First-principles data

Within r2SCAN+D3(BJ), triclinic C18H16N4O2 (#2) (at 4 GPa) (remark: doubtful) is found to have an electron effective mass of 4.16 mₑ.

Within HSE06, double perovskite Ca2CoWO6 (spin-restricted) is found to have a calculated electronic band gap of 0.0 eV.

Within r2SCAN+D3(BJ), trigonal Ti2PtS6 (#164) is found to have an E_f of -1.2 eV atom⁻¹.

Within HSE06+D3(BJ), trigonal VPt2S2Se4 (#156) (FM ordering) is found to have a maximum local spin moment of 1.458 Bohr magnetons.

tetragonal CuCo3Al2 (#123) was studied in PBEsol (remark: without LO-TO splitting), where its maximum zone-center phonon frequency (no LO-TO splitting) equals 375 1/cm.

orthorhombic Mo3Rh4Co (#35) was studied in r2SCAN, where its bulk modulus B equals 272 GPa.

Within LDA, orthorhombic Co2PtPd (#47) is found to have a magnetocrystalline anisotropy energy E_MCA (positive favors an easy axis) of 0.379 meV/atom, a uniaxial magnetocrystalline anisotropy constant Ku (positive for easy axis) of 4.873 MJ/m³, an orbital moment of the most magnetic element of 0.079 Bohr magnetons, a Poisson's ratio (Voigt–Reuss–Hill average) of 0.291, a polycrystalline longitudinal sound velocity of 5.488 km/s and a transverse elastic wave velocity in the polycrystal of 2.981 km/s.

Within r2SCAN, Rb2PdS2 (Cmc21) is found to have an average volume per atom of 27 Å^3/atom.